Calculated properties

Compound  Symmetry  System  Method  Remark  A_iso(²⁹Si) [MHz]  ²⁹Si dipolar hyperfine coupling T (A∥ = a_iso + 2T) [MHz]
diamond cubic Si  Fd-3m  B on Si's site next to interstitial Si, charge 0, spin 1/2, about Cs symmetry, nucleus: Si with 4 Si at 2.35 to 2.36 Å, 5.61 Å from the atom with the most spin, mean of 2 alike  HSE06  this charge is never the stable one; the isotropic part lacks core polarization  -22.9  -2.27
Si2N2O  Cmc21  substitutional titanium impurity at the silicon site, charge -1, spin 1/2, about C1 symmetry, nucleus: Si with 1 O at 1.63 Å and 3 N at 1.67 to 1.74 Å, 3.23 Å from the atom with the most spin  DD-PBE0 on HSE06 geometries  the isotropic part lacks core polarization  -29.0  -1.43
low quartz (SiO2)  -  substitutional carbon impurity at the silicon site paired with an oxygen self-interstitial, charge +1, spin 1/2, about C1 symmetry, nucleus: Si with 4 O at 1.59 to 1.71 Å, 2.44 Å from the atom with the most spin  DD-PBE0 on HSE06 geometries  the isotropic part lacks core polarization  8.84  -0.62
zinc-blende Si0.5Ge0.5  -  substitutional copper impurity at the silicon site, an ordered alloy, charge 0, spin 1/2, about Cs symmetry, nucleus: Si with 4 Ge at 2.40 to 2.41 Å, 5.99 Å from the atom with the most spin  PBEsol on HSE06 geometries  not the lowest state that a search found; not HSE06's ground state; probably depends on the cell's size; a mean over unlike nuclei or directions; sensitive to the k-mesh; rough, as it's sensitive to the k-mesh; the isotropic part lacks core polarization  -18.6  -4.67
4H-SiC  -  substitutional boron impurity at the carbon site, 4H polytype, charge 0, spin 1/2, on the quasi-cubic site of C, about C1 symmetry, nucleus: Si with 3 C at 1.87 to 1.90 Å and 1 B at 1.99 Å, 1.99 Å from the atom with the most spin  HSE06  the isotropic part lacks core polarization  -25.3  -20.2
beta-Si3N4  P63/m  substitutional chromium impurity at the silicon site, charge +1, spin 1/2, about Cs symmetry, nucleus: Si with 4 N at 1.72 to 1.77 Å, 3.06 Å from the atom with the most spin  PBEsol on HSE06 geometries  the isotropic part lacks core polarization  -11.5  -1.37
α-Al2O3  R-3c  Si on Al's site next to a vacancy of Al, charge -1, spin 1/2, about C1 symmetry, nucleus: Si with 6 O at 1.75 to 1.88 Å, part of the defect, 5.48 Å from the atom with the most spin  DD-PBE0 on HSE06 geometries  the isotropic part lacks core polarization  0.16  -0.10
hafnon (HfSiO4)  -  substitutional nitrogen impurity at the oxygen site, charge +2, spin 1/2, about C1 symmetry, nucleus: Si with 3 O at 1.59 to 1.60 Å and 1 N at 1.84 Å, 1.84 Å from the atom with the most spin  PBEsol on HSE06 geometries  a lower, rearranged state exists; the isotropic part lacks core polarization  19.4  0.15